First-principles data

| compound | symmetry | system | functional | ΔE vs. the undeformed cell [meV per atom] | avg. in-plane stress (+ = tension) [GPa] |
|---|---|---|---|---|---|
| Si3Ge7 | R3m | (0001)-plane biaxial strain: -1% | r2SCAN | 2.762 | -2.055 |